Simulation summary

When a 2-atom Co cluster on Si(100)-(2×1), with one H on each dimer atom (lowest form found, including any reaction with the surface) is calculated with r2SCAN+rVV10 (remark: this method missed its lab check; an atom lies within the surface; it reacts with the surface, and a lower structure may well be missing; the reference is hcp Co, though this method puts fcc lower), the E_f/atom, referenced to the bulk metal is 1.37 eV.